[DFT-r2SCAN] Lu5Pt2Sn (I4/mcm): density ρ = 12.03 g cm⁻³, formation energy with respect to competing phases = 16 meV/atom, cohesion energy = 5.52 eV/atom, density of states at the Fermi level = 0.83 per eV per atom
[r2SCAN+rVV10] CsBaGaTe3 (Cmcm): E_form = -1.2 eV/atom
[GW (G₀W₀@r2SCAN)] PdO2 (P-3m1), start: r²SCAN: calculated bandgap energy = 1.9 eV
[DFT-r2SCAN] BaCa(NO3)4 (I-4): average volume per atom = 13 Å³ per atom
[r2SCAN with independent particles and G0W0's gap, at long wavelengths] MgO (Fm-3m), gap: G0W0, wavelength: 589, thickness: 500: static refractive index in the independent-particle approximation = 1.63, IPA birefringence Δn(0) in the static limit = 0.000 [observed: refractive index = 1.736 (fcc, at 589 nm)]
[r2SCAN hyperfine tensors] +1 charge state of ClV in 3C-SiC strained by (0, 0, +1)% with an isotopic composition of 6.48% carbon-13 and 0.5% silicon-29: number of nuclear memories per center = 0.906
[DFT-r2SCAN] Th3Ni6H (R32): E_form = -0.4 eV/atom
[r2SCAN+rVV10] PbI2 (P-3m1), (0001) surface plane: ionization energy (IE) calculated with a semilocal XC functional = 6.16 eV, electron affinity χ from a semilocal functional = 3.70 eV